First-principles data

We ran DFT (r2SCAN) on Li2PtIn [F-43m] and found that its net spin moment is 0.00 μB per atom.

When spinel CoFe2O4 [Fd-3m] is calculated with DFT-PBE, the net spin moment is 0.71 μB per atom. As measured, it has a saturation moment per atom of 0.529 μB (spinel).

When PbBe2TiO5 [R3m] is calculated with DFT (r2SCAN), the net spin moment is 0.00 μB per atom.

When CaFe5O8 [I-4m2] is calculated with r2SCAN+U, the net spin moment is 1.14 μB per atom.

When quadruple perovskite LaMn3Cr4O12 is calculated with r2SCAN+U, the net spin moment is 0.00 μB per atom.

When chalcopyrite CuInSe2 [I-42d] is calculated with DFT (r2SCAN), the net spin moment is 0.00 μB per atom.

When Mo2TcO8 [C2/m] is calculated with HSE06+D3, the net spin moment is 0.00 μB per atom.

When AgPbO3 [Im-3] is calculated with DFT (r2SCAN), the net spin moment is 0.00 μB per atom.